First-principles data

formula	symmetry	system	method	calculated bandgap [eV]	experiment
wurtzite beryllium monoxide	P6₃mc, No. 186	-	GW (G0W0 from PBEsol)	10.39	band gap = 10.59 eV (ground-state structure, not zinc-blende; at Γ)
tantalum(IV) carbide	P6̄2m, No. 189	-	DFT-r2SCAN	0.00	-
zinc-blende SnGe	-	-1.6% (001) biaxial strain	DFT-PBE	0.00	-
zinc-blende carborundum	-	-	DFT-HSE06	2.25	band gap = 2.2 eV (3C, bulk)
alpha-anhydrous beryllium sulfate	-	-2.4% (001) biaxial strain	DFT-PBEsol	7.05	-
CdMgTe₂ (cadmium magnesium telluride)	R3m, No. 160	-	PBE+D3	1.37	-
cubic dimagnesium stannide	-	-	LAK	0.00	band gap = 0.33 eV (antifluorite, 0 K)
ZB indium monophosphide	-	-	GLLB-SC	1.46	band gap = 1.29 eV (zincblende, 300 K)